{"formula": "monoclinic BaSCl", "sg": "C2/m, #12", "xc": "hybrid DFT (HSE06)", "mean distance from the Cl site to its 4 nearest neighbours [Å]": 3.092}
{"formula": "triclinic YBrClI", "sg": "P-1, #2", "xc": "DFT (PBEsol)", "remark": "without LO-TO splitting", "highest zone-center phonon frequency [cm⁻¹]": 240}
{"formula": "orthorhombic GaB4P4Sb", "sg": "Imm2, #44", "xc": "MACE-MPA-0 (machine-learned potential)", "shear modulus (Hill average) [GPa]": 55.72, "Young's modulus (Hill average) [GPa]": 145.0, "Poisson's ratio (Hill average)": 0.301, "Vickers hardness (empirical estimate) [GPa]": 8.414, "longitudinal speed of sound in a polycrystal [km/s]": 6.894, "transverse speed of sound in a polycrystal [km/s]": 3.675}
{"formula": "Hg6Se4TeS", "sg": "C222", "xc": "Stillinger-Weber (force field)", "bulk modulus [GPa]": 52}
{"formula": "monoclinic Cu2ThK2S4", "sg": "C2/m, #12", "xc": "DFT (r2SCAN)", "volume [Å³ per atom]": 23}
{"formula": "cubic Ni3CoSe4", "sg": "P-43m, #215", "case": "-1% biaxial strain in the (110) plane", "xc": "DFT (PBEsol)", "calculated band gap [eV]": 0.0}
{"formula": "μ-phase Ni7Ta6", "xc": "HSEsol", "density of states within about 0.4 eV of the Fermi level [states/eV per atom]": 0.701}
{"formula": "monoclinic PdPtGeSi", "sg": "Pm, #6", "xc": "DFT (LDA)", "density of states within about 0.2 eV of the Fermi level [states/eV per atom]": 0.263}